Q: What does r2SCAN meta-GGA give for SnO2 (P42/mnm) (rutile-type structure, in tension along [100], other stresses relaxed)?
A: The Sn-O bond length (most elongated bond of this type) under a tensile strain of 12.5% is 2.149 Å, the Sn-O bond length (most elongated bond of this type) under a tensile strain of 15% is 2.176 Å, the Sn-O bond length (most elongated bond of this type) under a tensile strain of 17.5% is 2.208 Å, the Sn-O bond length (most elongated bond of this type) under a tensile strain of 20% is 2.243 Å and the Sn-O bond length (most elongated bond of this type) under a tensile strain of 22.5% is 2.282 Å.